Crystal  Symmetry  System  Theory  Remark  Result
OH-terminated a-MoO3 (4.1 OH/nm²) as a model for molybdenum native oxide  -  reaction O-H* + Mo(NtBu)2(NMe2)2 → O-Mo(NtBu)(NHtBu)(NMe2)2* (Mo(NtBu)2(NMe2)2 = bis(tert-butylimido)bis(dimethylamido)molybdenum), supercell area of 1.46 nm²  r2SCAN+rVV10  not checked against measurements; one patch of a glass that a learned potential made  energy change of reaction from isolated reactants to adsorbed products -2.24 eV
tetragonal (P42/nmc) Hf0.5Zr0.5O2  -  clamped to the polar phase's (111) plane at -1% biaxial strain, in its own lowest orientation, one quasi-random Hf16Zr16O64 cell  r2SCAN+rVV10  this method missed its lab check; functionals disagree widely  one third of the trace of the static dielectric tensor at fixed strain 70.2; static permittivity normal to the film at fixed strain, with its fourfold axis at about 55° to the film's normal 104.0; lowest principal static κ at fixed strain 17.6; median principal value of the static relative permittivity tensor, constant strain 51.2; largest principal static dielectric constant at fixed strain 141.8
monoclinic ZrO2  P21/c  interstitial K  HSE  this charge state isn't settled  shortest K–O bond length, q = -1 2.24 Å
short-circuited Pt(001)/PbTiO3(001)/Pt(001) capacitor with a tetragonal P4mm film  -  13 cation planes thick, ending in PbO, fcc Pt strained to fit the film, abrupt single-domain model, planes counted from the interface that the polarization points away from  r2SCAN+rVV10  not checked against measurements  out-of-plane polar off-centering of cations relative to anions in cation plane 7 0.45 Å; out-of-plane polar off-centering of cations relative to anions in cation plane 8 0.33 Å; out-of-plane polar off-centering of cations relative to anions in cation plane 9 0.44 Å; out-of-plane polar off-centering of cations relative to anions in cation plane 10 0.33 Å; out-of-plane polar off-centering of cations relative to anions in cation plane 11 0.45 Å; out-of-plane polar off-centering of cations relative to anions in cation plane 12 0.33 Å